First-principles data

CsSO₃F (P2₁/c) by DFT-r2SCAN → G-modulus 8.2 GPa, Young's modulus E 21.4 GPa, Poisson ratio 0.30, theoretical density 3.43 g/cm^3, bulk modulus −V(∂P/∂V) 17.0 GPa, universal anisotropy factor AU 0.38
C₁₁H₁₆Cl₂CuN₄ (P1̄) by r²SCAN+rVV10 → G-modulus 7.3 GPa, Young's modulus E 19.6 GPa, Poisson ratio 0.35, theoretical density 1.77 g/cm^3, bulk modulus −V(∂P/∂V) 18.2 GPa, universal anisotropy factor AU 3.3
LaP₃O₉·3H₂O (P6̄) by DFT-r2SCAN → G-modulus 22.2 GPa, Young's modulus E 56.9 GPa, Poisson ratio 0.28, theoretical density 2.97 g/cm^3, bulk modulus −V(∂P/∂V) 36.0 GPa, universal anisotropy factor AU 1.2
Mg₄Co₇P₆ (Im3̄m) by DFT-r2SCAN → G-modulus 115 GPa, Young's modulus E 280 GPa, Poisson ratio 0.21, theoretical density 5.64 g/cm^3, bulk modulus −V(∂P/∂V) 163 GPa, universal anisotropy factor AU 0.01